Simulation summary

When 3C-SiC [F4̄3m, No. 216] (-3% uniaxial deformation along [110]) is calculated with DFT (r2SCAN), the strain energy is 15.44 meV/atom and the uniaxial stress (tension positive) is -15.80 GPa.
When MoPF [P6̄m2, No. 187] is calculated with vdW-DF, the magnetic moment is 0.09 μ_B/atom.